DFT results

Mn2FeCo7 in P1 was studied in BEEF-vdW (remark: doubtful: it includes the strain energy of another functional's geometry), where its energy of mixing ΔE_mix (reference states: MnFe4 and MnCo4, both in space group C2/m) equals -18.74 meV/atom.